Calculated properties

r2SCAN+rVV10//rev-vdW-DF2 gives MeCp adsorbed on Sc/Si-terminated ScSi(010) (axes c < a < b) (remark: the same calculation in rev-vdW-DF2 missed its lab check) a formation energy (against CH4(g) and H2(g)) of 5.01 eV. HSE06 ΔSCF on r2SCAN geometries gives an O atom (of a hydroxyl; neighbours Ga at 1.85 Å (which has 4 O), In at 2.11 Å (5 O); H at 1.020 Å; 1.02 Å from the defect) at interstitial H (charge +1; as a hydroxyl; nearest metals In at 2.4 Å, Ga at 2.5 Å, Ga at 2.6 Å, Ga at 2.8 Å and Ga at 3.0 Å) in amorphous oxide with a metal composition of In:Ga:Zn = 1:4:1 (remark: a learned potential made the glass; without the cell's charged background, about 0.2 eV higher per unit of positive charge) a core-level O 1s binding-energy shift (relative to its element's mean in the defect-free film) of 1.19 eV. PBE0-D3(BJ)//ωB97X-D3(BJ) predicts that gaseous SiFCl2I (name: dichlorofluoroiodosilane) has a vertical ionization energy of 10.19 eV and an adiabatic ionization energy of 9.85 eV. r2SCAN with semicore states gives a Zn atom (bonded to 5 O at 1.99 to 2.38 Å) in a-In-Zn-O (cation ratio In:Zn = 1:1) (defect-free, quenched sample 3) (remark: such values missed their lab check; a learned potential made the glass) a quadrupole coupling C_Q of ⁶⁷Zn of -14.4 MHz. self-consistent HSE06 on r2SCAN+rVV10 geometries predicts that a wurtzite GaN(0001) capacitor with N-terminated MoN(0001) electrodes under short-circuit boundary conditions (8 cation planes thick, NiAs-type MoN strained to fit the film, abrupt single-domain model) (remark: the same calculation in HSE06 missed its lab check; an electrode reconstructed; carriers spilled into the film in r2SCAN+rVV10, so barriers and fields reflect a pinned band edge, not the interface; in GaN, electron barriers came out too high and hole barriers too low; a hybrid is unreliable in the metal) has an electron barrier (interface that the polarization points away from) of -0.43 eV, an electron barrier (interface that the polarization points toward) of 2.19 eV, a hole barrier (interface that the polarization points away from) of 3.63 eV and a hole barrier (interface that the polarization points toward) of 1.01 eV. r2SCAN+rVV10 gives N₂ adsorbed on chlorinated m-HfO₂(1̄11) (2.3 nm⁻² terminal Cl, 6.9 nm⁻² bridging Cl) (coverage 0.76 per nm², intact) a shortest nonbonded distance from adsorbate N to surface Cl of 3.39 Å and a largest change in N-N bond length on adsorption of 0.000 Å. ωB97M(2)//PBE0-D3(BJ) gives the gas-phase reaction FeCp2 + H2O → FeCp(OH) + CpH (remark: not checked against measurements; far from the other functionals) a reaction enthalpy at 298 K of 319.9 kJ/mol. ωB97M-V/SMD//B3LYP-D4 with no outer waters gives WO₂(C₂H₃O₂)(OH)₃²⁻ (aq) (distorted octahedral, singlet, ligand bound by 1 carboxyl O; ligand, in any protonation state: acetate) a Wiberg bond order from W to the ligand's carboxyl O of 0.23, a lowest Wiberg bond order from W to oxo of 1.49, a highest Wiberg bond order from W to oxo of 1.58, a lowest Wiberg bond order from W to hydroxide of 0.53 and a highest Wiberg bond order from W to hydroxide of 0.74. r2SCAN meta-GGA predicts that Ag at the Σ9 (221)[1-10] symmetric tilt grain boundary in bcc Mo (substituting on the most open Mo site, one solute atom per 0.89 nm²) (remark: this method missed its lab check) has a segregation energy from a substitutional site in bulk Mo (negative if bound) of -1.11 eV. HSE06 hybrid DFT predicts that substitutional ruthenium on the boron site in monoclinic Al₇BN₈ (No. 8) (an ordered alloy, with the pure elements as reservoirs) (remark: a hybrid suits this metal reservoir poorly; not checked against measurements) has a formation energy with Fermi level at valence band top (charge -2) of 9.84 eV. PBEsol ΔSCF on r2SCAN+rVV10 geometries gives an O atom (in C2H5O2; bonded to H and C) of reacted acetic acid (turned into C2H5O2 (with H from the slab, on Si)) on Si₀.₅Ge₀.₅(100)-(2×1) with the dangling bond of every dimer atom saturated by one H (coverage 0.82 per nm²) (remark: not checked against measurements; one random arrangement of the alloy; other products may be lower) a core-level O 1s binding-energy shift (relative to O bonded to H and C in gaseous AcOH) of -2.51 eV. PBE0-D3(BJ)//ωB97X-D3(BJ) gives Ir(O)H⁺ formation from gas-phase IrO₂H (e⁻ + IrO₂H → Ir(O)H⁺ + O + 2e⁻) (remark: not checked against measurements) a thermochemical threshold energy at 0 K of 15.00 eV. PBE0-D3(BJ)//ωB97X-D3(BJ) gives the dissociative (e,2e) reaction of gas-phase NFBr₂ leading to neutral NFBr and the Br⁺ ion (remark: not checked against measurements) a thermochemical threshold energy at 0 K of 12.81 eV. rev-vdW-DF2 predicts that a lone Ni adatom on Ti-terminated TiN(111) with nothing else adsorbed (remark: the program warned about an electronic state) has a distance to the nearest Ti atom (at its lowest site) of 2.43 Å, a height above the clean surface's outermost atom (at its lowest site) of 1.76 Å, a Bader charge (at its lowest site) of -0.84 e and a magnitude of its Hirshfeld spin moment (at its lowest site) of 0.19 μB. DD-RSH-CAM predicts that Na on Mo's site in 2H-MoSe2 (P63/mmc) has a zero phonon line (hole capture at charge -2) of 0.88 eV, a relaxation energy (hole capture at charge -2) of 0.04 eV, an emission peak if radiative (hole capture at charge -2) of 0.84 eV and an emission width at 300 K (hole capture at charge -2) of 0.11 eV. ωB97M-V//ωB97X-D3(BJ) gives the gas-phase reaction Al(CH3CH(CH3)O)(CH3)2 + HOSiH2OSiH2OH → Al(OSiH2OSiH2OH)(CH3CH(CH3)O)(CH3) + CH4 (path: direct proton transfer from the second OH; second reactant: a molecular model of a pair of neighbouring silanols; surface modeled: silica) a Eckart tunneling factor at the highest transition state (100 °C) of 1, a Eckart tunneling factor at the highest transition state (200 °C) of 1, a Eckart tunneling factor at the highest transition state (300 °C) of 1 and a Eckart tunneling factor at the highest transition state (400 °C) of 1.